First-principles data

At the HSE06 ΔSCF on r²SCAN+rVV10 geometries level, a surface Si atom (bonded to 4 O; 1.0 Å below the surface's top heavy atom; one of 7 alike) of α-quartz SiO2(0001) with a geminal silanol surface concentration of 9.7 × 10¹⁴ cm⁻² (remark: its lab check passed, but had no case like this) shows a Si 2p3/2 core ionization energy (vacuum-level reference, calibrated using one measured peak) of 108.74 eV and a Si 2p3/2 relative binding energy (substrate line set to zero) of 0.01 eV. At the r²SCAN ΔSCF on r²SCAN+rVV10 geometries level, a surface Si atom (bonded to 3 Si, and to Cl of the adsorbate; 0.4 Å below the adsorbate-free surface's top heavy atom; one of 2 alike) beside intact adsorbed GaCl3 on bare Si(100) slab with p(2×2) dimer buckling (adsorbed at a surface density of 0.85 × 10¹⁴ per cm²) (remark: its lab check passed, but had no case like this; partly dissociated, with a bond stretched by over 18%; at best metastable, as a reacted form is lower) shows a Si 2p3/2 core ionization energy (relative to the vacuum level of the surface with no adsorbate, calibrated using one experimental peak) of 104.94 eV, a Si 2p3/2 relative binding energy (substrate line set to zero) of 0.69 eV, a Si 2p3/2 initial-state shift vs. the substrate line of 0.64 eV and a Si 2p3/2 final-state shift vs. the substrate line of 0.05 eV.